Simulation summary

1. NiPO4 (space group Cmcm): r²SCAN+U magnetisation 0.49 T, spin polarisation at Fermi level -32 %